Computed values

At the vdW-DF-C09 level, AsBaClMn (Cm) ((001) biaxial strain, ε = +1.2%) shows a largest spin moment on one atom of 4.153 μB, an energy relative to the unstrained cell of 1.833 meV/atom and a mean in-plane stress, positive in tension of 0.857 GPa.
At the HSE06 level, Mg2FeClBr5 (P3m1) shows a largest spin moment on one atom of 3.678 μB.